Calculated properties

DFT-r2SCAN predicts that tetragonal Ru2VSc in P4/mmm, #123 has an electronic density of states at the Fermi level N(EF) of 0.29 per eV per atom.

DFT-r2SCAN gives cubanite (CuFe2S3) in Pnma a Pugh's ratio B/G of 2.76, a compressional wave velocity of 5.04 km/s, a transverse wave speed cT of 2.49 km/s, a mean sound velocity vm of 2.80 km/s, a Debye temperature θD of 316 K and a κ_min of 0.80 W/m·K.

r2SCAN with spin–orbit coupling predicts that monoclinic Sc2BaGe3O10 in P21/m, #11 has a spin-orbit-induced spin splitting in the valence band of 0.00 meV, a spin-splitting coefficient αVB of 0.00 eV Å, a spin-splitting energy ΔE (CB) of 0.00 meV and a spin-splitting strength α in the conduction band of 0.00 eV Å.

DFT-r2SCAN predicts that tetragonal IrMgSrGe2 in I-4m2, #119 has a reflectance trough wavelength of 670 nm and a reflectivity at the bottom of the spectral dip of 36 %.

DFT-HSE06 predicts that tetragonal ScGeSbO6 in P42nm, #102 has a theoretical minimum direct band gap of 3.79 eV, a theoretical band gap with SOC of 3.80 eV and a theoretical lowest direct bandgap including spin-orbit interaction of 3.80 eV.

DFT-r2SCAN predicts that orthorhombic BiTaTi6 in Amm2, #38 has an atomic volume of 18.3 Å3/atom.

DFT-r2SCAN predicts that rhombohedral LiSr3Be3B3O9F4 in R3m, #160 has a formation energy per atom of -3.18 eV/atom.

DFT-r2SCAN predicts that orthorhombic FeVNb in Imma, #74 has a site-averaged V spin moment (incl. induced contributions) of 0.41 Bohr magnetons and a site-averaged Fe spin moment (incl. induced contributions) of 1.93 Bohr magnetons.